DFT results

Compound & Space group & Case & Theory & Remark & Result \\
\hline
SnNbZr & I4/mmm & +1% biaxial strain in the (110) plane & r²SCAN & - & calculated band gap 0.00 eV \\
La2RuP & Amm2 & - & HSE & - & volume 23.9 Å³ per atom \\
TaSiP2 & Amm2 & - & GGA-PBEsol & without LO-TO splitting & top optical phonon 463 cm⁻¹ \\
NiSiGe & F-43m & on the lattice of NiAlGe & optPBE-vdW & - & net moment 0.00 μB per atom \\
SrSiAs2 & I-42d & - & r²SCAN & - & lattice constant a 7.098 Å; lattice constant c 8.084 Å; density 4.331 g/cm³; mean distance to the nearest neighbour 2.547 Å; mean distance from As to its 2 nearest neighbours 2.349 Å \\
SnRuLu & P4/nmm & - & GGA-PBEsol & - & elastic constant C33 177.7 GPa; elastic constant C44 10.00 GPa; Drude plasma energy (mean over directions) 3.535 eV; Drude plasma energy (in the basal plane) 3.776 eV; Drude plasma energy (along c) 2.995 eV; resistivity times mean free path, ρλ (mean over directions) 16.79 10⁻¹⁶ Ω m² \\
Ga3ScZn2O8 & R-3m & on the lattice of Zn2AlGa3O8 & HSE & - & calculated band gap 4.89 eV \\
Ga2In3P3As2 & Imm2 & - & MACE-MPA-0 (machine-learned potential) & - & energy of formation -0.28 eV per atom \\
Mg5Sr & P6/mmm & - & DFT-LDA & - & bulk modulus 37 GPa \\
Cu2SiSe3 & Imm2 & - & HSE & without LO-TO splitting & top optical phonon 453 cm⁻¹ \\
Mg2YFe2 & I4/mmm & - & HSE & doubtful: the run may have ended in a false, metastable or unconverged electronic or spin state & lowest optical phonon at the zone centre (negative if imaginary) -349.4 cm⁻¹ \\
SnZn4SSe4 & R3m & - & r²SCAN & - & energy of formation -0.70 eV per atom \\
PdTa2Si2 & Immm & - & r²SCAN & - & lowest optical phonon at the zone centre (negative if imaginary) 76.91 cm⁻¹ \\
PbLaNaSeTe2 & Cmcm & - & GGA-PBEsol & - & energy of formation -0.94 eV per atom \\
Cu4Ti3 & I4/mmm & +1% biaxial strain in the (001) plane & GGA-PBEsol & without LO-TO splitting & top optical phonon 318 cm⁻¹ \\
RhNb & P4/mmm & - & BEEF-vdW & - & density of states within about 0.2 eV of the Fermi level 0.869 states/eV per atom; mean Fermi velocity 5.798 10⁵ m/s \\
Nb2Hf3Sc & P-62m & - & rev-vdW-DF2 & - & density of states within about 0.2 eV of the Fermi level 1.209 states/eV per atom \\
AuCuBa2O4 & P4/mmm & -3% biaxial strain in the (100) plane & SevenNet-0 (machine-learned potential) & - & volume 17.3 Å³ per atom \\
NbTa2N3 & P-62c & - & PET-OMat-S (machine-learned potential) & - & volume 11.6 Å³ per atom \\
VAg2AsO6 & P-1 & - & HSE & - & calculated band gap 2.91 eV \\
Rb2Ca2SbBi & P4mm & +1.5% uniaxial strain along [100] & GGA-PBEsol & without LO-TO splitting & top optical phonon 191 cm⁻¹ \\
ZnLiCsTe2 & P3m1 & - & optB86b-vdW & - & energy of formation -0.84 eV per atom \\
CdZnLa2Cs2Se6 & Amm2 & on the lattice of Cs2La2ZnCdTe6 & r²SCAN & - & mean distance to the nearest neighbour 2.901 Å; mean distance from the Se site to its first shell of neighbours 2.769 Å \\
Ga2InP3 & I-4m2 & +3% biaxial strain in the (001) plane & TPSS & - & calculated band gap 1.03 eV \\
SnSrNa2Cl6 & R3 & - & GGA-PBEsol & - & static permittivity 9.6 \\
HgSn2Pb2S5 & Cm & +1.5% biaxial strain in the (010) plane, other dimensions held & r²SCAN & without LO-TO splitting & top optical phonon 326 cm⁻¹ \\
RuV2 & P4/mmm & - & r²SCAN & - & volume 13.2 Å³ per atom \\
PtBa2O4 & Cmmm & - & GGA-PBEsol & - & lowest optical phonon at the zone centre (negative if imaginary) 64.07 cm⁻¹ \\
ordered CoGa0.5Al0.5 & P4/mmm & - & optB88-vdW & - & volume 11.9 Å³ per atom \\
Al2InNP2 & I-4m2 & +0.75% shear strain between [100] and [001] & PET-OMAD-S (machine-learned potential) & - & energy relative to the unstrained cell -0.104 meV/atom; shear stress 0.119 GPa \\
Mo3NbHf & R3m & - & GGA-PBEsol & - & energy of formation -0.10 eV per atom \\
Ga2Te2S3 & C2/m & - & DFT-LDA & - & highest zone-centre vibration of the computed cell 332.3 cm⁻¹ \\